Computed values

Task: estimate the HSE06 hybrid DFT result for P replacing Se (PSe) (5-fold site) in ThMnSe3 in Cmcm, No. 63 (5.56% P substitution) (remark: not the ground state).
Answer: net spin moment of the cell 29 μB and largest spin moment on one atom 4.306 μB

Q: What does PET-OMAD-S (machine-learned potential) give for K2Na3Cl5 in I4/mmm, No. 139?
A: The elastic constant C44 is 8.23 GPa, the Poisson's ratio (Hill average) is 0.264, the longitudinal speed of sound in a polycrystal is 4.173 km/s, the transverse speed of sound in a polycrystal is 2.361 km/s and the elastic Debye temperature is 264.8 K.

Task: estimate the GGA-PBEsol result for the (111) face of vacancy-ordered double perovskite Rb2TiCl6 in Fm-3m, No. 225 (thickness t = 5.9 Å) (remark: doubtful: it includes the strain energy of another functional's geometry).
Answer: surface energy 0.13 J/m²

Task: estimate the GGA-PBEsol result for a neutral N vacancy (site 2 of 3) in Zr6CN5 in P-3m1 (36-atom cell, from the pure elements).
Answer: formation energy 3.45 eV

Q: What does rev-vdW-DF2 give for SiWO4 in P-4m2?
A: The lattice constant a is 2.947 Å, the lattice constant c is 8.444 Å, the density is 6.247 g/cm³, the mean distance to the nearest neighbour is 1.795 Å and the mean distance from W to its 4 nearest neighbours is 1.918 Å.

Task: estimate the GGA-PBEsol result for a neutral vacancy on the Al sublattice (VAl) (site 2 of 3) in InAl3O6 in R3, No. 146 (cell size N_atoms = 40).
Answer: mean outward shift of the defect site's first shell of neighbours 0.175 Å and largest shift of a host atom 0.200 Å

Task: estimate the AM05 result for the (110) face of GeNiSi in F-43m, No. 216 (thickness t = 5.9 Å).
Answer: density of states within about 0.2 eV of the Fermi level 0.557 states/eV per atom

Task: estimate the rev-vdW-DF2 result for a sheet of 2H-WS2 in P63/mmc (2 layers).
Answer: cleavage energy 0.39 J/m²

Task: estimate the GGA-PBE result for CsNbWO6 in Imma, No. 74 (remark: doubtful: it includes the strain energy of another functional's geometry).
Answer: formation energy -2.51 eV per atom

Task: estimate the GGA-PBE result for the (110) face of Nowotny–Juza LiZnP (thickness t = 6.1 Å).
Answer: ionization energy 4.28 eV

Task: estimate the DFT-LDA result for the (111) face of β-PbF2 (thickness t = 17.0 Å).
Answer: electron affinity 2.62 eV

Q: What does vdW-DF-cx give for In6Se5S in Cm, No. 8?
A: The calculated band gap is 0.45 eV.

Q: What does GGA-PBEsol give for Ti3Co2NiSi3 in Amm2, No. 38?
A: The formation energy is -0.85 eV per atom.

Q: What does GGA-PBEsol give for the (100) surface of TiAsTe in Immm (5.3 Å film)?
A: The mean distance to the nearest neighbour is 2.613 Å, the distance between the film's outermost nuclei is 4.500 Å and the shortest distance between two atoms is 2.438 Å.

Task: estimate the r2SCAN meta-GGA result for TaNb in Cmmm, No. 65.
Answer: density of states within about 0.2 eV of the Fermi level 1.308 states/eV per atom and mean Fermi velocity 5.623 10⁵ m/s

Task: estimate the GGA-PBEsol result for Pb8SeS3Te4 in I4/mmm (remark: doubtful: the cell and its end members may not have kept one structure).
Answer: energy of mixing from Pb2SeTe and Pb2STe in the P4/mmm structure -0.627 meV/atom

Q: What does PBE+D3(BJ) give for the (110) surface of chalcopyrite MgSiN2 in I-42d (8.1 Å film)?
A: The electron affinity is 2.88 eV.

Measurements on CaSe (Fm-3m) find a band gap of 3.85 eV (NaCl type, single crystal, 2 K, indirect, X conduction band to Gamma valence band).
Q: What does GW (G0W0 from PBE) give for NaCl-type CaSe?
A: The calculated band gap is 3.48 eV.

Task: estimate the PBE0@PBE result for a sheet of 2H-WTe2 (N = 3 layers).
Answer: electron affinity 3.18 eV

Q: What does GGA-PBE give for a neutral O vacancy (site 7 of 8) in Ge2SnSiO8 in P1 (36-atom cell)?
A: The calculated widest gap near the Fermi level is 3.046 eV and the calculated gap between filled and empty levels is 3.046 eV.

Q: What does GGA-PBE give for the (100) face of YSc2InN4 in I-4m2, No. 119 (thickness t = 11.6 Å)?
A: The electron affinity is 2.71 eV.

Task: estimate the GGA-PBE result for S substituting for N in ZrNbN2 in P-6m2 (1 in 18).
Answer: density of states within about 0.4 eV of the Fermi level 0.395 states/eV per atom

Q: What does r²SCAN+rVV10 give for NiCuAg in Cmcm, No. 63 (remark: doubtful: it includes the strain energy of another functional's geometry)?
A: The energy of mixing from NiCu2 and NiAg2 in the I4/mmm structure is 64.79 meV/atom.

Task: estimate the r2SCAN meta-GGA result for N replacing O (NO) in HCdOCl in P63mc, No. 186 (on 1 of 8 sublattice sites).
Answer: lattice constant a 3.677 Å, lattice constant c 10.37 Å, mean distance from the doped site to its nearest neighbour 1.023 Å and change in volume per atom 0.462 %

Task: estimate the PET-MAD-S 1.6 (machine-learned potential) result for a neutral C-on-Si antisite (next to 1 C) in Si2CGe in R3m (28-atom cell, from the pure elements).
Answer: formation energy 0.24 eV

Task: estimate the vdW-DF-C09 result for the (0001) surface of hcp Ag in P63/mmc (7.1 Å film) (remark: doubtful).
Answer: density of states within about 0.2 eV of the Fermi level 0.291 states/eV per atom

Q: What does HSE06@PBE give for the (100) surface of RbO in Immm (6.2 Å film)?
A: The calculated smallest direct gap is 2.255 eV.

Q: What does SevenNet-l3i5 (machine-learned potential) give for In3P2As in I-4m2, No. 119?
A: The shear modulus (Hill average) is 29.43 GPa, the Young's modulus (Hill average) is 74.90 GPa, the elastic constant C11 is 96.18 GPa, the elastic constant C12 is 27.44 GPa, the elastic constant C13 is 39.50 GPa and the elastic constant C33 is 88.50 GPa.

In experiments on InN (wurtzite, P63mc), the Debye temperature is 660 K (calorimetric, calorimetry).
Q: What does r2SCAN meta-GGA give for rock-salt InN in Fm-3m?
A: The longitudinal speed of sound in a polycrystal is 6.265 km/s, the transverse speed of sound in a polycrystal is 3.601 km/s and the elastic Debye temperature is 511.6 K.

As measured, SnS2 (P-3m1) has an electron affinity of 4.2 eV.
Task: estimate the HSE06@PBE result for a sheet of 4H-SnS2 (1-layer-thick film).
Answer: electron affinity 4.94 eV

Task: estimate the MACE-MPA-0 (machine-learned potential) result for the (100) face of CdBiS2Br in C2/m, No. 12 (thickness t = 13.2 Å).
Answer: surface energy 0.25 J/m²

Task: estimate the GGA-PBEsol result for the (110) face of thortveitite (Sc2Si2O7) in C2/m, No. 12 (thickness t = 10.3 Å) (remark: doubtful: it includes the strain energy of another functional's geometry).
Answer: surface energy 1.09 J/m²